Simulation summary

According to r²SCAN+SOC, a CaLa₂Zn(110) slab (#99) (7.7 Å film) has a surface energy of 0.68 J/m2.